CdSnTe2 (R-3m), (11-20) surface, 6.7 Å film
functional: DFT (LDA)
remark: doubtful: it includes the strain energy of another functional's geometry
E_surf: 0.52 J m-2

CoRuTa2 (P4/mmm), (110) slab, 8.5 Å film
functional: PET-OMat-S (machine-learned potential)
E_surf: 2.03 J m-2

B2 CaCd, (110) slab, 10.7 Å film
functional: RPBE
remark: doubtful: it includes the strain energy of another functional's geometry
E_surf: 0.69 J m-2

Al2NiPt (P21), (100) slab, 14.2 Å film
functional: PET-OMat-S (machine-learned potential)
E_surf: 1.56 J m-2

demicheleite-(I) (BiIS), (010) slab, 6.2 Å film
functional: PET-MAD-S 1.6 (machine-learned potential)
E_surf: 0.41 J m-2

FeCoPt (Imm2), (100) surface, 6.6 Å film
functional: MACE-MPA-0 (machine-learned potential)
E_surf: 2.07 J m-2

SSeZn2 (R3m), (11-20) slab, 5.8 Å film
functional: r²SCAN+rVV10
remark: doubtful: it includes the strain energy of another functional's geometry
E_surf: 0.62 J m-2

TaNbAsP (Imm2), (100) surface, 10.1 Å film
functional: DFT (PBE)
remark: doubtful: it includes the strain energy of another functional's geometry
E_surf: 2.35 J m-2

LiPt (P-6m2), (11-20) slab, 4.1 Å film
functional: DFT (PBEsol)
remark: doubtful: it includes the strain energy of another functional's geometry
E_surf: 1.76 J m-2

GeO4Ti (Cmmm), (010) slab, 9.8 Å film
functional: BLYP
remark: doubtful: it includes the strain energy of another functional's geometry
E_surf: 0.88 J m-2

MgGeN2 (P3m1), (11-20) surface, 12.8 Å film
functional: MACE-MPA-0 (machine-learned potential)
E_surf: 1.21 J m-2

AlB2P3 (P3m1), (11-20) slab, 5.1 Å film
functional: PET-OMat-S (machine-learned potential)
E_surf: 1.00 J m-2

GeN2Zn (R3m), (11-20) slab, 4.8 Å film
functional: PET-OMat-S+D3(BJ) (machine-learned potential)
E_surf: 1.64 J m-2

face-centered cubic Co, (110) slab, 6.2 Å film
functional: r²SCAN+rVV10
remark: doubtful: it includes the strain energy of another functional's geometry
E_surf: 3.06 J m-2
measured: Co (Fm-3m): mean surface energy = 1.95 J/m² (solid-vapour, near melting point)

AlN2Sc (P3m1), (11-20) slab, 10.0 Å film
functional: DFT (PBE)
E_surf: 1.34 J m-2

hexagonal BiNa3 (P63/mmc), (0001) slab, 19.2 Å film
functional: DFT (LDA)
E_surf: 0.30 J m-2

NbO4W (Cmmm), (010) slab, 3.5 Å film
functional: DFT (LDA)
remark: doubtful: it includes the strain energy of another functional's geometry
E_surf: 1.67 J m-2

hcp Cd (P63/mmc), (0001) slab, 13.2 Å film
functional: DFT (PBEsol)
E_surf: 0.52 J m-2
measured: Cd (phase not stated): mean surface energy = 0.675 J/m² (563 to 573 K)

Si4TaTi (Amm2), (010) slab, 5.3 Å film
functional: DFT (PBE)
remark: doubtful: it includes the strain energy of another functional's geometry
E_surf: 1.93 J m-2

GeSc2SeTe3 (Imm2), (100) slab, 8.7 Å film
functional: MACE-MPA-0 (machine-learned potential)
E_surf: 0.19 J m-2

α-cristobalite O2Si (P43212), (001) slab, 15.5 Å film
functional: BKS (force field)
E_surf: 3.12 J m-2
measured: O2Si (amorphous): mean surface energy = 0.259 J/m² (296 K, surface in air, HF solution calorimetry)

HfN2Ti (P-6m2), (11-20) slab, 4.5 Å film
functional: PET-MAD-S 1.6 (machine-learned potential)
E_surf: 2.87 J m-2

As2GaIn2P (Cm), (010) slab, 4.2 Å film
functional: PET-MAD-S 1.6 (machine-learned potential)
E_surf: 0.53 J m-2

AgBrGaN (R3m), (11-20) slab, 10.0 Å film
functional: PET-OMat-S (machine-learned potential)
E_surf: 0.10 J m-2

zinc-blende AlAs (F-43m), (110) slab, 10.1 Å film
functional: PBEsol+D3(BJ)-ATM
E_surf: 1.06 J m-2

VW (Cmmm), (010) slab, 4.4 Å film
functional: SevenNet-0 (machine-learned potential)
E_surf: 3.42 J m-2

antifluorite Mg2Ge (Fm-3m), (111) surface, 3.7 Å film
functional: WC
remark: doubtful: it includes the strain energy of another functional's geometry
E_surf: 0.69 J m-2

InTe-II, (110) slab, 20.0 Å film
functional: PET-OMat-S (machine-learned potential)
E_surf: 0.24 J m-2

C2MoTa (P-6m2), (11-20) slab, 5.9 Å film
functional: DFT (LDA)
E_surf: 3.50 J m-2

B6Th (Pm-3m), (311) slab, 4.9 Å film
functional: SevenNet-0 (machine-learned potential)
E_surf: 1.59 J m-2

CuO3Sr2 (Immm), (001) slab, 18.8 Å film
functional: SevenNet-l3i5 (machine-learned potential)
E_surf: 0.59 J m-2

orthorhombic BaI2 (Pnma), (001) surface, 21.1 Å film
functional: DFT (r2SCAN)
remark: doubtful: it includes the strain energy of another functional's geometry
E_surf: 0.18 J m-2